DFT results

As2 Pd1 Ti6 [P-62m, No. 189] | DFT-LDA | ΔEf: -0.72 eV per atom
C1 Ti1 V1 [P-3m1, No. 164], 4 + 4 superlattice | PET-MAD-S 1.6 (machine-learned potential) | ΔEf: -0.67 eV per atom
Br2 Ca1 Sr1 [R-3m, No. 166] | r²SCAN-L | ΔEf: -1.58 eV per atom
FeSnF6 [R-3] | MS-PBEl (remark: doubtful: it includes the strain energy of another functional's geometry) | ΔEf: -2.19 eV per atom
Hf2CrN [R-3m] | DFT-LDA (remark: doubtful: it includes the strain energy of another functional's geometry) | ΔEf: -0.65 eV per atom
Cu1 Ir1 Zr4 [Cmmm, No. 65] | r²SCAN | ΔEf: -0.43 eV per atom
Cs1 Nb1 O3 [R3m, No. 160] | r²SCAN | ΔEf: -2.56 eV per atom
Ge3 Sn11 [R3m, No. 160] | AM05 (remark: doubtful: it includes the strain energy of another functional's geometry) | ΔEf: 0.03 eV per atom
Ga1 Sc1 Ta1 [P4/nmm, No. 129] | DFT-LDA | ΔEf: -0.41 eV per atom
Cu1 In3 Mg3 Rh2 [P-62m, No. 189] | MS2 | ΔEf: -0.30 eV per atom
Ge1 Hf2 Si1 [Amm2, No. 38] | PET-OMAD-S (machine-learned potential) | ΔEf: -0.79 eV per atom
Au3 Ni1 [I4/mmm, No. 139] | r²SCAN | ΔEf: 0.10 eV per atom